compound; space group; case; method; remark; result
Zr₅Sb₃As; P6₃/mcm; relaxed using the r2SCAN functional; DFT (PBEsol); -; "resistivity–mean free path product for transport along a, constant-λ approximation 23.1 ×10⁻¹⁶ Ω m²; ρλ along the c axis at constant λ 13.0 ×10⁻¹⁶ Ω m²; ρλ product (constant mean free path, from the direction-averaged conductivity) 18.3 ×10⁻¹⁶ Ω m²"
TaN; P-62m; r2SCAN structure; r2SCAN+SOC; -; "resistivity–mean free path product for transport along a, constant-λ approximation 34.9 ×10⁻¹⁶ Ω m²; ρλ along the c axis at constant λ 39.1 ×10⁻¹⁶ Ω m²; ρλ product (constant mean free path, from the direction-averaged conductivity) 36.2 ×10⁻¹⁶ Ω m²"
Ru2Si; Pnma; -; r2SCAN+SOC; not checked against measurements; "resistivity–mean free path product for transport along a, constant-λ approximation 16.7 ×10⁻¹⁶ Ω m²; ρ₀λ product along b (constant mean free path approximation) 9.24 ×10⁻¹⁶ Ω m²; ρλ along the c axis at constant λ 16.6 ×10⁻¹⁶ Ω m²; directionally averaged resistivity–mean free path product, constant-λ approximation 13.1 ×10⁻¹⁶ Ω m²"
YCuPb; P6₃mc; relaxed using the r2SCAN functional; hybrid DFT (HSE06); -; "resistivity–mean free path product for transport along a, constant-λ approximation 62.2 ×10⁻¹⁶ Ω m²; ρλ along the c axis at constant λ 139 ×10⁻¹⁶ Ω m²; ρλ product (constant mean free path, from the direction-averaged conductivity) 76.3 ×10⁻¹⁶ Ω m²"
LiCa₂Si₃; Pnnm; r²SCAN geometry, c < a < b setting; DFT (r2SCAN); -; "resistivity–mean free path product for transport along a, constant-λ approximation 68.7 ×10⁻¹⁶ Ω m²; ρ₀λ product along b (constant mean free path approximation) 699 ×10⁻¹⁶ Ω m²; ρλ along the c axis at constant λ 18.6 ×10⁻¹⁶ Ω m²; ρλ product (constant mean free path, from the direction-averaged conductivity) 42.9 ×10⁻¹⁶ Ω m²"
SrPt3Al2; P6/mmm; r2SCAN structure; LAK; -; "resistivity–mean free path product for transport along a, constant-λ approximation 34.8 ×10⁻¹⁶ Ω m²; ρλ along the c axis at constant λ 7.20 ×10⁻¹⁶ Ω m²; ρλ product (constant mean free path, from the direction-averaged conductivity) 15.3 ×10⁻¹⁶ Ω m²"
orthorhombic PtSi; Pnma; -; LAK; "not checked against measurements; the lattice has imaginary phonons at 295 K in one or more functionals"; "resistivity–mean free path product for transport along a, constant-λ approximation 15.1 ×10⁻¹⁶ Ω m²; ρ₀λ product along b (constant mean free path approximation) 17.4 ×10⁻¹⁶ Ω m²; ρλ along the c axis at constant λ 18.7 ×10⁻¹⁶ Ω m²; directionally averaged resistivity–mean free path product, constant-λ approximation 16.9 ×10⁻¹⁶ Ω m²"
EuGe2-type calcium disilicide; P3̄m1; relaxed using the r2SCAN functional; DFT (PBEsol); -; "resistivity–mean free path product for transport along a, constant-λ approximation 27.5 ×10⁻¹⁶ Ω m²; ρλ along the c axis at constant λ 49.5 ×10⁻¹⁶ Ω m²; ρλ product (constant mean free path, from the direction-averaged conductivity) 32.3 ×10⁻¹⁶ Ω m²"
Mg₂Ir₅GaB₂; P4/mbm; relaxed using the r2SCAN functional; DFT (r2SCAN); -; "resistivity–mean free path product for transport along a, constant-λ approximation 21.2 ×10⁻¹⁶ Ω m²; ρλ along the c axis at constant λ 11.2 ×10⁻¹⁶ Ω m²; ρλ product (constant mean free path, from the direction-averaged conductivity) 16.4 ×10⁻¹⁶ Ω m²"
B2 MgAg; -; relaxed using the r2SCAN functional; hybrid DFT (HSE06); -; ρ₀ × λ, isotropic constant electron mean free path 9.18 ×10⁻¹⁶ Ω m²
Mo5SiB2; I4/mcm; r2SCAN structure; DFT (r2SCAN); -; "resistivity–mean free path product for transport along a, constant-λ approximation 11.1 ×10⁻¹⁶ Ω m²; ρλ along the c axis at constant λ 8.64 ×10⁻¹⁶ Ω m²; ρλ product (constant mean free path, from the direction-averaged conductivity) 10.2 ×10⁻¹⁶ Ω m²"
V2AlC MAX phase; P63/mmc; -; hybrid DFT (HSE06); "not checked against measurements; this method has a lower state, which isn't used"; "resistivity–mean free path product for transport along a, constant-λ approximation 8.70 ×10⁻¹⁶ Ω m²; ρλ along the c axis at constant λ 32.1 ×10⁻¹⁶ Ω m²; directionally averaged resistivity–mean free path product, constant-λ approximation 11.5 ×10⁻¹⁶ Ω m²"